Q: What does DFT (r2SCAN) give for Pd3Pb2S2 (R-3m)?
A: The unscreened plasma energy of free electrons is 1.77 eV, the least unscreened plasma energy over polarisations is 1.61 eV, the lowest plasmon is 14.76 eV, the sunlight absorbed by an opaque piece is 49 %, the daylight through a 10 nm film is 29 % and the width of hyperbolic range is 0.00 eV.

Task: estimate the DFT (r2SCAN) result for ScMg2In (Amm2).
Answer: unscreened plasma energy of free electrons 3.86 eV, least unscreened plasma energy over polarisations 3.57 eV, lowest plasmon 12.10 eV, plasmonic quality −ε1/ε2 at 633 nm 0.27, sunlight absorbed by an opaque piece 40 % and daylight through a 10 nm film 24 %